DFT results

Formula, Symmetry, Case, Functional, Result
AgGa4GeSb3, P-43m, -, r2SCAN+D4, crystallographic density D_x 6.01 g/cc; formation energy ΔE_cp relative to the most competing phases 101 meV per atom; D(E_F) 0.07 per eV per atom
Tl2UO6, Pbcn, -, r2SCAN+rVV10, crystallographic density D_x 9.65 g/cc; crystal binding energy relative to isolated atoms 4.95 eV per atom
Sr2YO3, Immm, -, r2SCAN, crystallographic density D_x 4.87 g/cc; formation energy ΔE_cp relative to the most competing phases 185 meV per atom; crystal binding energy relative to isolated atoms 5.63 eV per atom; D(E_F) 0.07 per eV per atom
GaTi2SiN5, I4_1/amd, -, r2SCAN, crystallographic density D_x 4.72 g/cc; formation energy ΔE_cp relative to the most competing phases 112 meV per atom; crystal binding energy relative to isolated atoms 5.79 eV per atom; D(E_F) 0.07 per eV per atom
SrMoC, Cmm2, -, r2SCAN, crystallographic density D_x 4.28 g/cc; formation energy ΔE_cp relative to the most competing phases 116 meV per atom; crystal binding energy relative to isolated atoms 5.01 eV per atom; D(E_F) 0.27 per eV per atom
Sr2CdO3, P-3m1, -, r2SCAN+rVV10, crystallographic density D_x 6.03 g/cc; formation energy ΔE_cp relative to the most competing phases 19 meV per atom; crystal binding energy relative to isolated atoms 4.74 eV per atom
LuMoO4, C2/c, -, r2SCAN+U, crystallographic density D_x 7.90 g/cc; formation energy ΔE_cp relative to the most competing phases -13 meV per atom
YFeInO4, Cm, -, r2SCAN+U, crystallographic density D_x 5.57 g/cc; formation energy ΔE_cp relative to the most competing phases 71 meV per atom
Be4MnO5, R3m, -, r2SCAN+U, crystallographic density D_x 3.64 g/cc; formation energy ΔE_cp relative to the most competing phases 115 meV per atom
GeNb2MoO10, P-4, -, r2SCAN+rVV10, crystallographic density D_x 4.70 g/cc; formation energy ΔE_cp relative to the most competing phases 78 meV per atom; crystal binding energy relative to isolated atoms 6.09 eV per atom
Mn(SO4)F, P-1, -, r2SCAN+U, crystallographic density D_x 3.29 g/cc
V(AsO4)F, Pnma, -, r2SCAN+U+rVV10, crystallographic density D_x 3.95 g/cc; formation energy ΔE_cp relative to the most competing phases 13 meV per atom
In5C3, P-3, -, r2SCAN, crystallographic density D_x 5.91 g/cc; crystal binding energy relative to isolated atoms 4.31 eV per atom; D(E_F) 0.34 per eV per atom
BaGa2GeTe5, P-1, -, r2SCAN, crystallographic density D_x 5.26 g/cc; crystal binding energy relative to isolated atoms 3.26 eV per atom
SrGe2VO6, C2/c, -, r2SCAN+U, crystallographic density D_x 4.92 g/cc; formation energy ΔE_cp relative to the most competing phases 24 meV per atom
Sr3Ge10, R-3m, -, r2SCAN+rVV10, crystallographic density D_x 5.18 g/cc; formation energy ΔE_cp relative to the most competing phases 24 meV per atom; crystal binding energy relative to isolated atoms 3.96 eV per atom; D(E_F) 0.06 per eV per atom
Rb7LiGe6Si2, Pa-3, -, r2SCAN, crystallographic density D_x 3.28 g/cc; formation energy ΔE_cp relative to the most competing phases -12 meV per atom; crystal binding energy relative to isolated atoms 2.73 eV per atom
La2YCuO5, C2/m, -, r2SCAN, crystallographic density D_x 5.57 g/cc; formation energy ΔE_cp relative to the most competing phases 98 meV per atom; crystal binding energy relative to isolated atoms 6.46 eV per atom
La2Y2Te7, P-4m2, nonmagnetic calculation, r2SCAN+rVV10, crystallographic density D_x 6.39 g/cc; crystal binding energy relative to isolated atoms 4.76 eV per atom; D(E_F) 0.12 per eV per atom
Ba2CuO2(BO3), P21/m, -, r2SCAN, crystallographic density D_x 5.16 g/cc; formation energy ΔE_cp relative to the most competing phases 45 meV per atom; crystal binding energy relative to isolated atoms 5.52 eV per atom
AlHfBO5, C2/m, -, r2SCAN, crystallographic density D_x 6.37 g/cc; crystal binding energy relative to isolated atoms 7.01 eV per atom
YCr2As3, P6_3/mmc, -, r2SCAN+rVV10, crystallographic density D_x 6.11 g/cc; formation energy ΔE_cp relative to the most competing phases 48 meV per atom; crystal binding energy relative to isolated atoms 4.34 eV per atom; D(E_F) 0.12 per eV per atom
MnAuF3, P1, -, r2SCAN+U, crystallographic density D_x 7.32 g/cc; formation energy ΔE_cp relative to the most competing phases 42 meV per atom; D(E_F) 0.06 per eV per atom
Ga2TiO2, P21212, -, r2SCAN, crystallographic density D_x 4.74 g/cc; formation energy ΔE_cp relative to the most competing phases 231 meV per atom; crystal binding energy relative to isolated atoms 4.97 eV per atom; D(E_F) 0.32 per eV per atom
Ba3ZrO5, P2/c, -, r2SCAN, crystallographic density D_x 5.95 g/cc; formation energy ΔE_cp relative to the most competing phases 8 meV per atom; crystal binding energy relative to isolated atoms 6.12 eV per atom
Cu2SiSeS2, Imm2, -, r2SCAN, crystallographic density D_x 4.45 g/cc; formation energy ΔE_cp relative to the most competing phases 5 meV per atom; crystal binding energy relative to isolated atoms 3.97 eV per atom
MgAl2TeSe3, P1, -, r2SCAN+rVV10, crystallographic density D_x 3.90 g/cc; formation energy ΔE_cp relative to the most competing phases 11 meV per atom; crystal binding energy relative to isolated atoms 3.87 eV per atom
KGe3N3, P2_1/c, -, r2SCAN, crystallographic density D_x 4.52 g/cc; crystal binding energy relative to isolated atoms 3.97 eV per atom
ScNbTcIn, F-43m, -, r2SCAN, crystallographic density D_x 7.97 g/cc; crystal binding energy relative to isolated atoms 4.98 eV per atom; D(E_F) 0.315 per eV per atom
Mn2CrS3, Ibam, -, r2SCAN, crystallographic density D_x 3.57 g/cc; formation energy ΔE_cp relative to the most competing phases 56 meV per atom; crystal binding energy relative to isolated atoms 4.13 eV per atom
K3DyF6, P6_3/mmc, -, r2SCAN, crystallographic density D_x 3.03 g/cc; formation energy ΔE_cp relative to the most competing phases 219 meV per atom
TiP3N6, P2_1/c, -, r2SCAN+rVV10, crystallographic density D_x 3.58 g/cc; formation energy ΔE_cp relative to the most competing phases 63 meV per atom; crystal binding energy relative to isolated atoms 5.17 eV per atom